DFT results

Compound	Space group	Case	Method	Remark	Result	measured
Th2InH4	I4/mcm	-	r²SCAN+SOC	-	density of states within about 0.4 eV of the Fermi level 0.241 states/eV per atom	-
Ag6InSi	P4/mmm	+0.5% biaxial strain in the (001) plane	r2SCAN meta-GGA	-	volume 17.6 Å³ per atom	-
Ti2TaAg3	P4/mmm, #123	-	GGA-PBE	doubtful: it includes the strain energy of another functional's geometry	formation energy 0.22 eV per atom	-
Cd3ZnSe4	P3m1, #156	+4.5% uniaxial strain along [11-20]	PW91	-	hole mass (harmonic mean over directions) 0.197 m_e	-
BAl2As2Sb	Imm2, #44	-	MACE-MPA-0+D3(BJ) (machine-learned potential)	-	bulk modulus 87 GPa	-
Nb2O5	Cmmm	-	PBE+U	-	calculated smallest direct gap 2.245 eV	Nb2O5 (orthorhombic, Pbam): band gap = 3.5 eV
PbGe3	R3m, #160	on the lattice of SnGe3	GGA-PBE	-	density of states within about 0.2 eV of the Fermi level 0.139 states/eV per atom	-
Sr2CaHf3O9	P4/mmm, #123	-	HSE03	-	calculated smallest direct gap 5.408 eV	-
ZrNbTi2O8	C222	+0.8% biaxial strain in the (010) plane	GGA-PBE	doubtful	spin polarisation near the Fermi level 33.90 %; largest spin moment on one atom 0.201 μB	-
H2TaNbO6	R3, #146	-	DFT-LDA	-	mean electron effective mass 0.68 electron masses	-
Sn2Ge2SSe3	Pm, #6	+2.4% uniaxial strain along [100], other dimensions held	PBEsol0	-	calculated smallest direct gap 2.014 eV	-
TiSi3O8	C2/m, #12	-	rigid-ion Morse (force field)	-	volume 8.9 Å³ per atom	-